{"compound": "CH₂CCHC(CH₂)O* → CH₂CCHCCH₂* + O* on η2-CuAl(001) (Al/Cu-terminated, axis convention b < c < a)", "method": "rev-vdW-DF2", "remark": "a much lower path may exist", "C-O distance in the transition state (breaking bond) [Å]": 1.85, "magnitude of the transition state's imaginary frequency (rigid slab) [cm-1]": 311, "net Bader charge on the adsorbate in the transition state [e]": -3.23, "zero-point correction to the forward barrier [eV]": -0.10}
{"compound": "loss of one O atom from adsorbed CCCHC(O)CO to the Rh(100) surface, leaving CCCHC(C)O* and O*", "method": "rev-vdW-DF2", "C-O distance in the transition state (breaking bond) [Å]": 2.04, "magnitude of the transition state's imaginary frequency (rigid slab) [cm-1]": 374, "net Bader charge on the adsorbate in the transition state [e]": -1.35, "zero-point correction to the forward barrier [eV]": -0.05}
{"compound": "reaction CO2* → CO* + O* on Ru/Si-terminated CsCl-type RuSi(110) precovered with 6.2 CO per nm²", "system": "A = 0.97 nm²", "method": "rev-vdW-DF2", "C-O distance in the transition state (breaking bond) [Å]": 1.65, "magnitude of the transition state's imaginary frequency (rigid slab) [cm-1]": 223, "net Bader charge on the adsorbate in the transition state [e]": -1.24, "zero-point correction to the forward barrier [eV]": -0.06}
{"compound": "the reaction HCOOH* → HCO* + OH* on Ir(111) precovered with 1.9 (Cp) per nm²", "system": "1.61 nm² cell", "method": "rev-vdW-DF2", "remark": "the layer has a lower arrangement that the search missed", "C-O distance in the transition state (breaking bond) [Å]": 1.91, "magnitude of the transition state's imaginary frequency (rigid slab) [cm-1]": 236, "net Bader charge on the adsorbate in the transition state [e]": -0.67, "zero-point correction to the forward barrier [eV]": -0.02}